Simulation summary

Formula  Space group  Functional  Result
ordered MgZr1.5Ti0.5O5  Cm, no. 8  SevenNet-0+D3(BJ) (machine-learned potential)  highest zone-centre vibration of the computed cell 712.2 cm⁻¹; energy of mixing from MgTi2O5 and MgZr2O5 in the Cmcm structure 14.56 meV/atom
BeCdHg2Te4  I-4, no. 82  HSE06  highest zone-centre vibration of the computed cell 422.9 cm⁻¹; energy of mixing from BeCd3Te4 and BeHg3Te4 in the I-42m structure 0.992 meV/atom
RuRhSn4  I422, no. 97  SevenNet-0 (machine-learned potential)  highest zone-centre vibration of the computed cell 192.6 cm⁻¹; energy of mixing from RuSn2 and RhSn2 in the I4/mcm structure 3.462 meV/atom
ordered AlP0.8Sb0.2  I-4, no. 82  HSE06  highest zone-centre vibration of the computed cell 433.6 cm⁻¹
K3Lu3Se2S4  C2/m, no. 12  HSE06  highest zone-centre vibration of the computed cell 264.2 cm⁻¹; energy of mixing from KLuSe2 and KLuS2 in the P-3m1 structure 4.697 meV/atom
LuScS2BrCl  Pmm2, no. 25  rVV10  highest zone-centre vibration of the computed cell 344.8 cm⁻¹; energy of mixing from LuScS2Br2 and LuScS2Cl2 in the Pmm2 structure 4.725 meV/atom
FrBaF3  R3c, no. 161  HSE06  highest zone-centre vibration of the computed cell 373.7 cm⁻¹
NaLiSrSiO4  I-4, no. 82  HSE06  highest zone-centre vibration of the computed cell 882.4 cm⁻¹; energy of mixing from Li2SrSiO4 and Na2SrSiO4 in the I-42m structure -12.89 meV/atom; hole mass (harmonic mean over directions) 6.512 m_e